DFT results

monoclinic RbTlS [C2/m], (110) surface, t<sub>film</sub> = 8.4 Å by GGA-PBEsol -> surface formation energy 0.21 J/m²
zinc-blende CdSe [F-43m], Te substituting for Cd, 6.25% Te by HSE -> a-axis length 6.180 Å, mean distance between the dopant and its 4 nearest neighbours 2.964 Å, lattice volume change on a per-atom basis 1.765 %
hexagonal Hf<sub>3</sub>PtAl<sub>3</sub>Ge<sub>2</sub> [P-62m] by r2SCAN+SOC -> computed E<sub>g</sub> 0.00 eV
Y2Pt2In3 [C2/m], (100) surface, 9.5 Å film by MVS -> DOS near E<sub>F</sub> (about ±0.2 eV) 0.598 states/eV per atom
hexagonal ZrCu<sub>5</sub> [P6/mmm], Zr-site Ta, substitution level 1/6 by r²SCAN -> DOS near E<sub>F</sub> (about ±0.4 eV) 0.665 states/eV per atom
Fe2CoNi5 [Pbam] by vdW-DF-cx -> DOS near E<sub>F</sub> (about ±0.4 eV) 0.829 states/eV per atom, spin polarization near E<sub>F</sub> -52.63 %, max. atomic spin moment m<sub>s</sub> 2.822 μB
cubic potassium cesium antimonide by HSE -> computed lowest direct band-gap energy E<sub>dir</sub> 1.530 eV; vs lab value: band gap = 1.0 eV
monoclinic Cd<sub>3</sub>S<sub>2</sub>Te [Cm], Cd-site Mn (next to 3 S and 1 Te), substitution level 1/15 by PBEsol+SOC -> total spin magnetic moment of the cell 4.993 μB, max. atomic spin moment m<sub>s</sub> 4.227 μB, maximum absolute m<sub>orb</sub> over all atomic sites 0.010 μB
Ca3ZnAl3Ge2 [P-62m], (10-10) surface, 18.1 Å film by HISS -> work function Φ 2.89 eV
tetragonal ZrCo<sub>4</sub>P<sub>2</sub> [P4<sub>2</sub>/mnm], (001) surface, t<sub>film</sub> = 5.2 Å by HSE -> DOS near E<sub>F</sub> (about ±0.2 eV) 0.247 states/eV per atom, spin polarization near E<sub>F</sub> 24.45 %, max. atomic spin moment m<sub>s</sub> 1.862 μB
hexagonal YRhIn [P-62m], (10-10) surface, t<sub>film</sub> = 12.8 Å by r²SCAN -> DOS near E<sub>F</sub> (about ±0.2 eV) 0.686 states/eV per atom
CaPbTeS [P4/mmm] by RPA@r2SCAN -> CaPbTe<sub>2</sub>–CaPbS<sub>2</sub> mixing energy (P4/mmm endmembers as reference) 124.6 meV atom⁻¹
tetragonal RuIr<sub>2</sub>Cu<sub>2</sub>Al<sub>4</sub> [I-4m2], (100) surface, t<sub>film</sub> = 6.1 Å by HSE12s -> computed E<sub>g</sub> 0.00 eV
monoclinic NiWO<sub>4</sub> (nickel(II) tungstate) [P2/c], Ni-site Sb, substitution level 1/4 by HSE (remark: not the ground state; doubtful: it includes the strain energy of another functional's geometry) -> substitution energy 3.40 eV
monoclinic NaMn<sub>3</sub>O<sub>6</sub> [C2/m], (010) surface, t<sub>film</sub> = 12.6 Å by GGA-PBEsol -> work function Φ 4.58 eV
tetragonal Rb<sub>2</sub>PdH<sub>4</sub> [I4/mmm], (100) surface, t<sub>film</sub> = 12.0 Å by r²SCAN -> surface formation energy 0.23 J/m²
tetragonal Ir<sub>6</sub>InAl [P4/mmm], Ir-site Pd (next to 4 In and 8 Ir), substitution level 1/24 by r²SCAN -> DOS near E<sub>F</sub> (about ±0.4 eV) 0.904 states/eV per atom
monoclinic Cd<sub>2</sub>Zn<sub>4</sub>S<sub>3</sub>Se<sub>3</sub> [Cm] by GGA-PBEsol -> V/N 22.6 A^3/atom
tetragonal MnSe (manganese(II) selenide) [P4/nmm] by r2SCAN+rVV10 -> DOS near E<sub>F</sub> (about ±0.4 eV) 0.003 states/eV per atom, max. atomic spin moment m<sub>s</sub> 4.069 μB
Mg5In4Al [P4/mmm], (110) surface, 8.9 Å film by r²SCAN -> DOS near E<sub>F</sub> (about ±0.2 eV) 0.395 states/eV per atom
BaCoGa4 [Pmma], Au substituting for Co, 1 in 4 by OFR2 -> DOS near E<sub>F</sub> (about ±0.4 eV) 0.405 states/eV per atom
monoclinic LiSeAsS [Cm], (010) surface, t<sub>film</sub> = 5.3 Å by HSE -> electron affinity (EA) 3.85 eV
Lu4Sc2IrO12 [P1] by HSE -> V/N 12.3 A^3/atom
orthorhombic CrRu<sub>3</sub> [Pmmn], (100) surface, t<sub>film</sub> = 8.4 Å by r²SCAN -> surface formation energy 2.58 J/m²
monoclinic Rb<sub>2</sub>CdZn<sub>2</sub>S<sub>4</sub> [C2/m], (010) surface, t<sub>film</sub> = 5.8 Å by HSE -> E<sub>vac</sub> − E<sub>VBM</sub> 4.20 eV
hexagonal Zr<sub>3</sub>Ti<sub>3</sub>Ge<sub>2</sub>Si [P-62m], (10-10) surface, t<sub>film</sub> = 18.2 Å by HISS -> computed E<sub>g</sub> 0.00 eV
HgCd2 [I4/mmm], (001) surface, 17.3 Å film by HSE -> work function Φ 3.62 eV
Ba3SrPt2O9 [P-3m1], K substituting for Ba (9-fold site), 1 in 6 by vdW-DF-cx (remark: doubtful: it includes the strain energy of another functional's geometry) -> substitution energy 4.04 eV
tetragonal InSnBi [I4mm], (100) surface, t<sub>film</sub> = 7.2 Å by GGA-PBEsol (remark: doubtful) -> DOS near E<sub>F</sub> (about ±0.2 eV) 0.426 states/eV per atom
rhombohedral BaIr [R-3m], neutral vacancy on the Ir sublattice, 28-atom host supercell by r²SCAN -> max. atomic spin moment m<sub>s</sub> 0.519 μB
orthorhombic ZrTa<sub>2</sub>MoS<sub>8</sub> [Pmm2], neutral Mo on the Ta site (site 1 of 2), supercell size: 24 atoms, reference: pure elements by GGA-PBEsol (remark: doubtful: it includes the strain energy of another functional's geometry) -> formation energy E<sub>f</sub> 0.95 eV
A15 Nb<sub>3</sub>Rh, Rh-site Sn, substitution level 1/8 by DFT-LDA -> DOS near E<sub>F</sub> (about ±0.4 eV) 0.930 states/eV per atom